With optB88-vdW, we obtain for MoRu2 (I4/mmm) a N(E) within ~0.2 eV of EF of 1.293 states/eV per atom and a Fermi-surface average of vF of 4.289 10⁵ m/s.
Calculations on Ni2Cu2Al (I4/mmm) (-2% biaxial strain in the (001) plane) with GGA-PBEsol yield a N(E) within ~0.2 eV of EF of 0.419 states/eV per atom, an energy relative to the unstrained structure of 1.862 meV atom⁻¹ and an average of the two in-plane principal stresses (tension taken as positive) of -0.665 GPa.
With r²SCAN, we obtain for ZnAsP (Cm, no. 8) a N(E) within ~0.2 eV of EF of 0.325 states/eV per atom and a Fermi-surface average of vF of 8.776 10⁵ m/s.
With AM05, we obtain for HgCdSTe (R3m) (on the lattice of HgZnSTe) a N(E) within ~0.2 eV of EF of 0.052 states/eV per atom.
With GGA-PBEsol, we obtain for CaZnGa2Al (I-4m2) (+3% biaxial strain in the (001) plane, other dimensions held) a N(E) within ~0.2 eV of EF of 0.239 states/eV per atom, an energy relative to the unstrained structure of 14.80 meV atom⁻¹ and an average of the two in-plane principal stresses (tension taken as positive) of 3.943 GPa.
With r²SCAN, we obtain for TiPtPd (P4/nmm) a N(E) within ~0.2 eV of EF of 0.548 states/eV per atom.
Calculations on Al3SbTe2 (Immm, no. 71) with GGA-PBEsol yield a N(E) within ~0.2 eV of EF of 0.283 states/eV per atom, a G_VRH of 34.96 GPa, a Young's modulus (Voigt–Reuss–Hill average) of 88.75 GPa, a νH of 0.269, a polycrystalline longitudinal sound velocity of 4.554 km s⁻¹ and a S-wave velocity of the polycrystalline material of 2.559 km s⁻¹.
With GGA-PBEsol, we obtain for HgZnPt2Hf2 (C2/m, no. 12) a N(E) within ~0.2 eV of EF of 0.383 states/eV per atom, a G_VRH of 61.91 GPa, a Young's modulus (Voigt–Reuss–Hill average) of 165.8 GPa, a νH of 0.339, a polycrystalline longitudinal sound velocity of 3.995 km s⁻¹ and a S-wave velocity of the polycrystalline material of 1.970 km s⁻¹.